PW91 gives BiBaLi (space group P-6m2, #187) a hole mass (harmonic mean over directions) of 0.096 m_e.
vdW-DF-C09 gives CdPbSSe (space group R3m, #160) a lowest optical phonon at the zone centre (negative if imaginary) of 69.63 cm⁻¹.